HSE06 gives the barium platinum nickel antimonide Ba₂PtNiSb₂ (P6̄m2) a ΔHf of -0.89 eV per atom. TM predicts that the zinc lead telluride Zn₃PbTe₄ (Pm3̄m) has a cell volume per atom of 25.5 Å³/atom. r2SCAN gives Co₄Nb₄SiGe₃ (P4̄3m) (remark: doubtful) a harmonic mean of the directional hole effective masses of 0.564 m_0. PBEsol predicts that CdMgZn3O5 (P1) (-2.4% uniaxial strain along [010]) has a total energy per atom referenced to zero strain of 2.154 meV atom⁻¹ and a uniaxial stress (tension positive) of -2.077 GPa. HSE06 predicts that Zn₄O₃S (I4̄2m) (uniaxial strain ∥ [110]: -1.6%) has an electron band mass of 0.21 m_0. optB88-vdW gives the Ni-Pd-In compound Ni₅PdIn₂ (I4/mmm) (remark: doubtful: it includes the strain energy of another functional's geometry) a ΔHf of -0.01 eV per atom. HSE06 gives Ti6Ga2N (Fm-3m) a ΔHf of -0.72 eV per atom. r2SCAN+D3(BJ) gives the indium telluride In₂Te₃ (Imm2) a calculated Eg^dir of 0.646 eV. In the lab, In2Te3 (F-43m) shows a smallest direct gap of 1.14 eV (298 K). B1WC predicts that the cadmium calcium oxide Cd₃CaO₄ (Cmmm) (biaxial ε∥ = +1%, (001) plane) has a calculated Eg^dir of 1.346 eV. PET-MAD-S 1.6 (machine-learned potential) predicts that the Ti-Ta-Co compound TiTaCo (Fmmm) (biaxial ε∥ = +1.5%, (010) plane) has a total energy per atom referenced to zero strain of 3.911 meV atom⁻¹ and an average in-plane normal stress (+ tensile, − compressive) of 2.838 GPa. PBEsol predicts that the In-Cu compound InCu₅ (P3̄m1) (in the AgCu₅ lattice) has a DOS within ~0.2 eV of EF of 0.273 states/eV per atom. PBEsol predicts that Cu₂SrAsF₈ (P1̄) (remark: doubtful: the average over energy may be far from the value at the Fermi level itself, and can even change the other way) has a DOS within ~0.4 eV of EF of 0.222 states/eV per atom. LAK predicts that the Pd-Cd compound Pd₃Cd (Pm3̄m) has a DOS within ~0.2 eV of EF of 0.958 states/eV per atom and a mean magnitude of the group velocity on the Fermi surface of 3.661 10⁵ m/s. MACE-MPA-0 (machine-learned potential) predicts that the nickel cobalt silicide Ni₆CoSi₇ (P4/mmm) has an elastic constant C44 of 39.99 GPa and a Poisson's ratio (Hill) of 0.444. PBEsol gives the calcium rhodium arsenide CaRhAs (P2₁3) (4 GPa) a DOS within ~0.4 eV of EF of 0.339 states/eV per atom. r2SCAN gives PtCo3Ga4 (R3) (no spin) a cell volume per atom of 12.8 Å³/atom. MS0 gives the magnesium silver aluminum selenide MgAgAlSe₃ (Cm) ([010] axis strained by -3%, remaining dimensions unchanged) an electron band mass of 0.19 m_0. optB86b-vdW gives monoclinic ScOF (P2₁/c) (biaxial ε∥ = +1%, (001) plane) a calculated Eg^dir of 4.530 eV. optPBE-vdW predicts that Sc₂MgSiO₆ (P6̄m2) has a lowest zone-center optical phonon frequency (negative if imaginary) of 22.80 cm-1. r2SCAN+D4+SOC predicts that C₁₄H₉I (Pnma) has a calculated Eg^dir of 2.755 eV. r2SCAN+SOC gives the Lu-Ag compound LuAg₂ (P6/mmm) a DOS within ~0.2 eV of EF of 0.597 states/eV per atom and a mean magnitude of the group velocity on the Fermi surface of 6.060 10⁵ m/s. HSE06 gives half-Heusler CoVSb (up-up-down-down antiferromagnetic order) (remark: doubtful) a total energy difference ΔE relative to the FM-initialised state of 82.75 meV per V atom. Stillinger-Weber (force field) gives Cd4HgSTe4 (R3m) a lowest zone-center optical phonon frequency (negative if imaginary) of 28.99 cm-1. rVV10 predicts that C₁₂F₈N₄O₂ (C2/m) has a lowest zone-center optical phonon frequency (negative if imaginary) of -59.36 cm-1.